monoclinic ZrO2, La incorporated on the Zr sublattice adjacent to H in an interstitial position (La_Zr–H_i), charge -1, spin 1/2, about C1 symmetry, nucleus: Zr with 7 O at 2.04 to 2.26 Å, 3.34 Å from the atom with the most spin / hybrid DFT (HSE06) (remark: hardly checked against measurements for such a metal; this charge is never the stable one; much of the isotropic part may be the PAW potential's error; the isotropic part is numerically unsure by about 3 MHz; the orbital term is left out, and may be large; the isotropic part lacks core polarization) / principal ⁹¹Zr hyperfine value (smallest in size): 6.97 MHz / principal ⁹¹Zr hyperfine value (middle in size): 10.7 MHz / principal ⁹¹Zr hyperfine value (largest in size): 12.8 MHz